Calculated properties

Within r2SCAN+SOC, HfZn2Ga [F222] (remark: doubtful: the cell and its end members may not have kept one structure) is found to have a formation energy referenced to the I4/mmm phases of HfGa$_3$ and HfZn$_3$ of 84.46 meV atom⁻¹.